DFT results

At the DFT-r2SCAN level, Cd3SSe2 [#146] (ε_biax = +2% in the (0001) plane) shows a lattice parameter a of 7.565 Å, a length of lattice vector c of 20.56 Å, a crystallographic density Dx of 5.155 g cm⁻³, a mean nearest-neighbor separation of 2.611 Å, a minimum distance from Se to its nearest neighbors of 2.654 Å and a d_max from Se to its first coordination shell of 2.696 Å. According to DFT-r2SCAN, rock-salt LiCl has a lattice parameter a of 5.091 Å, a crystallographic density Dx of 2.134 g cm⁻³ and a mean nearest-neighbor separation of 2.546 Å. Experiment gives it a = 5.143 Å (rock salt, X-ray diffraction) and a density of 2.07 g/cm³ (cubic, 298 K). At the DFT-PBE level, NaLiTa2O4 [P-3m1] (-0.8% biaxial strain in the (0001) plane) shows a lattice parameter a of 2.918 Å, a length of lattice vector c of 11.20 Å, a crystallographic density Dx of 9.170 g cm⁻³, a mean nearest-neighbor separation of 2.165 Å, a minimum distance from Ta to its nearest neighbors of 2.151 Å and a d_max from Ta to its first coordination shell of 2.155 Å. According to PBE+D3(BJ), TaMoS2Se2 [#156] has a lattice parameter a of 3.290 Å, a length of lattice vector c of 12.35 Å, a crystallographic density Dx of 7.158 g cm⁻³, a mean nearest-neighbor separation of 2.476 Å, a minimum distance from Ta to its nearest neighbors of 2.448 Å and a d_max from Ta to its first coordination shell of 2.583 Å. At the DFT-PBE level, Ni2Cu3Al5 [#123] shows a lattice parameter a of 2.942 Å, a length of lattice vector c of 14.84 Å, a crystallographic density Dx of 5.727 g cm⁻³, a mean nearest-neighbor separation of 2.536 Å, a minimum distance from Al to its nearest neighbors of 2.500 Å and a d_max from Al to its first coordination shell of 3.077 Å. At the rev-vdW-DF2 level, VSn2S5Se [#156] (under uniaxial strain of -2.4% in the [1-100] direction) shows a lattice parameter a of 3.527 Å, a length of lattice vector c of 17.66 Å, a crystallographic density Dx of 4.533 g cm⁻³, a mean nearest-neighbor separation of 2.506 Å, a minimum distance from Sn to its nearest neighbors of 2.542 Å and a d_max from Sn to its first coordination shell of 2.569 Å. According to DFT-PBEsol, ordered AlP0.25As0.75 [#25] (ε_biax = -1.6% in the (001) plane) has a lattice parameter a of 3.921 Å, a lattice parameter b of 7.844 Å, a length of lattice vector c of 5.712 Å, a crystallographic density Dx of 3.437 g cm⁻³, a mean nearest-neighbor separation of 2.406 Å and a minimum distance from P to its nearest neighbors of 2.371 Å. According to DFT-PBE, In2GaAl3N6 [#156] (pressure: 2.5 GPa) has a lattice parameter a of 3.264 Å, a length of lattice vector c of 16.08 Å, a crystallographic density Dx of 5.199 g cm⁻³, a mean nearest-neighbor separation of 1.940 Å, a minimum distance from Ga to its nearest neighbors of 1.936 Å and a d_max from Ga to its first coordination shell of 1.988 Å. According to DFT-PBEsol, RuPd2NiSi4 [#6] has a lattice parameter a of 5.597 Å, a lattice parameter b of 3.123 Å, a length of lattice vector c of 6.175 Å, a crystallographic density Dx of 7.460 g cm⁻³, a mean nearest-neighbor separation of 2.370 Å and a β angle of the conventional unit cell of 90.48 degrees. According to DFT-PBE, SiWO5 [I4mm] (at 8 GPa) has a lattice parameter a of 4.915 Å, a length of lattice vector c of 8.315 Å, a crystallographic density Dx of 4.826 g cm⁻³, a mean nearest-neighbor separation of 1.699 Å and a mean distance d_avg of the 5 nearest atoms from the Si site of 1.689 Å. At the DFT-PBEsol level, YSc3Al3N7 [#160] shows a lattice parameter a of 3.091 Å, a length of lattice vector c of 52.75 Å, a crystallographic density Dx of 4.598 g cm⁻³, a mean nearest-neighbor separation of 2.159 Å, a minimum distance from Al to its nearest neighbors of 2.102 Å and a d_max from Al to its first coordination shell of 2.128 Å. According to DFT-PBEsol, FePd [#166] has a lattice parameter a of 2.672 Å, a length of lattice vector c of 12.86 Å, a crystallographic density Dx of 10.16 g cm⁻³ and a mean nearest-neighbor separation of 2.641 Å. At the PBE+U level, triclinic KGdMo2O8 shows a lattice parameter a of 5.362 Å, a lattice parameter b of 7.028 Å and a length of lattice vector c of 10.86 Å. At the DFT-PBEsol level, ordered TiSi0.5Ge0.5 [#47] (under uniaxial strain of +1.6% in the [100] direction) shows a lattice parameter a of 3.684 Å, a lattice parameter b of 3.761 Å, a length of lattice vector c of 4.294 Å, a crystallographic density Dx of 5.483 g cm⁻³, a mean nearest-neighbor separation of 2.632 Å and a minimum distance from Ti to its nearest neighbors of 2.632 Å. At the DFT-PBE level, SrCdOS [#160] (pressure: 4 GPa) shows a lattice parameter a of 3.819 Å, a length of lattice vector c of 17.85 Å, a crystallographic density Dx of 5.482 g cm⁻³, a mean nearest-neighbor separation of 2.530 Å and a mean distance d_avg of the 6 nearest atoms from the Cd site of 2.617 Å. According to DFT-PBEsol, alpha-Ge3N4 (under uniaxial strain of +3.6% in the [0001] direction) has a lattice parameter a of 8.155 Å, a length of lattice vector c of 6.163 Å, a crystallographic density Dx of 5.125 g cm⁻³, a mean nearest-neighbor separation of 1.842 Å, a minimum distance from Ge to its nearest neighbors of 1.831 Å and a d_max from Ge to its first coordination shell of 1.871 Å. As measured, unstrained Ge3N4 (α, P31c) has a = 8.196, c = 5.93 Å and a density of 5.25 g/cm³.